Simulation summary

When the (010) surface of AgCuS (space group Cmcm) (13.5 Å film) is calculated with PBE, the E_vac − E_CBM is 4.52 eV.

When ordered KBa1.5Sr0.5Ca (space group R3m, rhombohedral) is calculated with PET-OMAD-S (machine-learned potential), the incompressibility is 10 GPa.

We ran r2SCAN on Mg substituting for Sc in ScGaAlInO6 (space group R3) (1 in 4) and found that its lattice parameter along the a axis is 5.149 Å, its unit cell dimension c is 13.54 Å, its mean dopant-site bond length (CN = 6) is 2.116 Å and its lattice volume change on a per-atom basis is -0.401 %.

When a (11-20)-oriented ordered YSc0.5In0.5N2 surface (space group R-3m, rhombohedral) (5.0 Å thick film) is calculated with LDA, the E_vac − E_CBM is 3.29 eV.

When a (010)-oriented ordered Sn0.5Ge0.5Te surface (space group Cm, monoclinic) (8.6 Å thick film) is calculated with HSE06, the E_vac − E_CBM is 3.86 eV.

When a (100) film of ZrGa3 (about 10 Å thick, with Cd for the outermost Ga) is calculated with r2SCAN, the work function is 4.16 eV.

When a neutral Se vacancy (site 3 of 4) in a sheet of GeSb2Se4 (28-atom cell) is calculated with vdW-DF-C09, the net spin magnetisation per cell is 0.068 μ_B and the max. atomic spin moment ms is 0.020 μ_B.

We ran vdW-DF-cx on a substitutional iron impurity at the gallium site in ordered In0.5Ga0.5Se (space group P-3m1, trigonal) (12.5% Fe-doped, under -1.2% (0001) epitaxial strain) (remark: doubtful) and found that its net spin magnetisation per cell is 3 μ_B and its max. atomic spin moment ms is 2.847 μ_B.